β-phase Si3N4 (0001) facet with areal densities [Cl] = 6.0 nm⁻² and [NH] = 6.0 nm⁻², Mo(CO)6 adsorbed, 10 Pa gas pressure, 1.50 nm² cell | transition-state theory on rev-vdW-DF2//r2SCAN+rVV10 (remark: not checked against measurements) | lg θeq for molecular adsorption at 250 °C, with no reactions considered: -10.5
EI fragmentation XeF + e⁻ → F⁺ + Xe + 2e⁻ in the gas phase | CCSD(T)//ωB97X-D3(BJ) (remark: not checked against measurements) | thermochemical threshold at 0 K: 17.44 eV
elementary step CHNH* → CH* + NH* on Si-terminated PtSi(011) (b < a < c setting) | rev-vdW-DF2 (remark: not checked against measurements; the surface itself rearranges) | energy of reaction with all species adsorbed separately: 0.85 eV
monocation [VF2(OH)(H2O)3]⁺ in water solution, geometry: octahedral, multiplicity: 2 | ωB97M-V/SMD//B3LYP-D4 with 12 explicit outer waters | net IAO charge on the outer-sphere waters: 0.62 e
AlP (F-43m), perfect dislocation of 60° character, Burgers vector 1/2⟨110⟩, line along ⟨110⟩, glide plane (111), core structure: shuffle set, with a fivefold column, dipole array with cores 18 Å apart | r²SCAN (remark: not checked against measurements) | θ_min at the Al core: 76 ° | maximum bond angle at the Al core: 147 ° | lower bound of the signed atomic volume change (Voronoi, vs. bulk) at the aluminum core: -8.2 % | maximum change in atomic Voronoi volume relative to bulk at the Al core: 6.5 %
C DB backed by three Si atoms near the interface of SiO2 with the polar faces of 4H-SiC, interface model 4, 0.8 Å into the 4H-SiC from interface 2, the C face, (000-1), of 4H-SiC against SiO2, total charge 0, reaction: C• + H2 → C-H + H | HISS (remark: one path at one site in one model; the same calculation in HSE06 missed its lab check) | forward activation energy: 0.68 eV | activation energy of the reverse reaction: 0.71 eV | energy of the final state relative to the initial state: -0.03 eV
Ti in place of one W atom in the top plane of the W(110) surface | BEEF-vdW on rescaled rev-vdW-DF2 geometries (remark: the same calculation in rev-vdW-DF2 missed its lab check on pure metals) | reaction energy ΔE for host + Ti(s) → Ti-substituted host + W(s): -0.98 eV | energy change on moving the impurity to this site from an equivalent site 4.4 Å below the surface: -0.18 eV
amorphous HfO2 with 6.7 OH/nm², reaction [C2H5O]* + HfI4 → I* + [C2H5O]HfI3 at a full inhibitor layer of ethanol (bound by EtOH + OH* → C2H5O* + H2O; 5.9 per nm²), less one molecule per cell,, 10 Pa gas pressure, 1.19 nm² cell | transition-state theory on r2SCAN+rVV10 (remark: not checked against measurements; in the adsorbed product the ligand only bridges to the surface; one patch of a glass that a learned potential made; with estimated vibrations) | Ea for desorption of the gaseous product (Arrhenius, 250 °C): 0.86 eV | log10 of the prefactor of desorption of the gaseous product in s⁻¹ at 250 °C: 20.1 | log10(k_des/s⁻¹) of the gaseous product at 250 °C: 11.8